First-principles data

Q: What does hybrid DFT (HSE06) give for KBa4Sb3O in I4/mcm?
A: The calculated E$_g$^dir is 1.70 eV, the calculated electronic band gap E$_g$ with SOC included is 1.59 eV and the calculated min. direct gap (incl. SOC) is 1.66 eV.